r2SCAN+rVV10 with HSE06 band edges gives PbI2 on HfNI an electron barrier from the lower sheet into the upper of -0.472 eV.
r²SCAN gives hexagonal perovskite Nb₄Ba₅O₁₅ an electron polaron mass of 4.2 m_e.
r²SCAN predicts that ZnAuCu [I4mm] has a quadrupole coupling size (Au) of 129 MHz and a highest NQR line (Au) of 64.5 MHz.
r2SCAN+U shifted to the HSE06 gap predicts that SrMn₃As₃O₁₂ [Imma] has a direct absorption at 589 nm of 7.9 per μm.